Q: What does LAK on r2SCAN geometries give for a Ga atom (bonded to 4 O at 1.81 to 1.88 Å) (the highest in coupling of 4 such) in amorphous InGaZnO4 of low density (5.24 g/cm³) (defect-free, quenched sample 3) (remark: such values missed their lab check; a learned potential made the glass; the sign means little, as η is near 1)?
A: The quadrupole coupling C_Q of ⁷¹Ga is 14.3 MHz.